{"compound": "Co-Rh compound CoRh2", "space_group": "P-6m2", "method": "r²SCAN", "calculated band-gap energy [eV]": 0.00}
{"compound": "Sn(PO4)F·H2O", "space_group": "P2_1/c", "method": "r²SCAN", "calculated smallest valence-to-conduction band separation at the same k-point [eV]": 4.60}